DFT results

We ran HSE06 with spin–orbit coupling on electrons in Ta3S2 (Aem2) and found that its highest power factor over relaxation time (300 K) is 5.1 ×10¹⁰ W/(m K² s), its highest power factor over relaxation time (600 K) is 5.8 ×10¹⁰ W/(m K² s) and its highest power factor over relaxation time (900 K) is 6.2 ×10¹⁰ W/(m K² s).
We ran r²SCAN on LuCuS₂ (Pnma, #62) and found that its electron Frohlich coupling is 1.29, its electron polaron binding is 43 meV, its electron polaron mass is 0.87 m_e, its hole Frohlich coupling is 1.32, its hole polaron binding is 44 meV and its hole polaron mass is 1.0 m_e.
When Zn₂TeSe (P4̄m2, #115) is calculated with r2SCAN and r2SCAN+rVV10, the electronic permittivity is 7.18, the ionic permittivity is 2.84, the refractive index is 2.68, the birefringence is 0.000, the reflectance below the gap is 0.208 and the electronic polarisability is 16.2 Å³ per formula unit.
When Li₂CrCl₄ (C2/m, #12) is calculated with r2SCAN+U, the mean on site force constant (Li) is 22 N/m, the mean on site force constant (Cr) is 136 N/m and the mean on site force constant (Cl) is 65 N/m.